We ran HSE on a neutral Ga vacancy (site 1 of 3) in Ba2PdAu3Ga4 [P-4m2] (30-atom cell) and found that its near-Fermi-level density of states (DOS, window half-width ≈ 0.4 eV) is 0.477 states/eV per atom.
We ran r²SCAN on neutral interstitial Mg in Mg3CuAl3Ge2 (magnesium copper aluminum germanide) [P31m] (27-atom supercell) and found that its near-Fermi-level density of states (DOS, window half-width ≈ 0.4 eV) is 0.236 states/eV per atom.
We ran r²SCAN on C substituting for N (site 1 of 7) in Hf3Ti4N7 [I4mm] (14.3% C) and found that its near-Fermi-level density of states (DOS, window half-width ≈ 0.4 eV) is 0.335 states/eV per atom.
We ran HISS on Sc5Pd4Si6 (scandium palladium silicide) [C2/m] and found that its near-Fermi-level density of states (DOS, window half-width ≈ 0.4 eV) is 0.200 states/eV per atom.
When a neutral Zn vacancy in LaIrZn intermetallic [Pnma] (24-atom supercell) is calculated with r²SCAN, the near-Fermi-level density of states (DOS, window half-width ≈ 0.4 eV) is 0.468 states/eV per atom.
When a neutral Mn vacancy in C38-type manganese aluminum germanide (24-atom supercell) is calculated with r²SCAN, the near-Fermi-level density of states (DOS, window half-width ≈ 0.4 eV) is 0.334 states/eV per atom, the DOS spin polarization near E_F is 12.72 %, the net μ_spin per cell is 17.1 μB and the max. atomic spin moment m_s is 2.849 μB.
When molybdenum mononitride [P31c] is calculated with HSE03 (remark: doubtful: the cell isn't fully relaxed), the near-Fermi-level density of states (DOS, window half-width ≈ 0.4 eV) is 0.292 states/eV per atom.
We ran r²SCAN on Ti6CN2O3 [C2/m] and found that its near-Fermi-level density of states (DOS, window half-width ≈ 0.4 eV) is 0.403 states/eV per atom.
We ran r2SCAN+SOC on A15 Nb3Si [Pm-3n] and found that its near-Fermi-level density of states (DOS, window half-width ≈ 0.4 eV) is 1.027 states/eV per atom.
We ran r²SCAN on Pt substituting for Ni in ZrNiBi [F-43m] (1 in 8) and found that its near-Fermi-level density of states (DOS, window half-width ≈ 0.4 eV) is 0.638 states/eV per atom.
When Zr substituting for Sc (next to 4 Ag and 6 Ga) in Sc2AgGa2 [C2/m] (1 in 12) is calculated with r2SCAN+rVV10, the near-Fermi-level density of states (DOS, window half-width ≈ 0.4 eV) is 0.588 states/eV per atom.
When Rh7Ni intermetallic [Fm-3m] is calculated with HSE, the near-Fermi-level density of states (DOS, window half-width ≈ 0.4 eV) is 0.745 states/eV per atom, the DOS spin polarization near E_F is -10.34 % and the max. atomic spin moment m_s is 1.361 μB.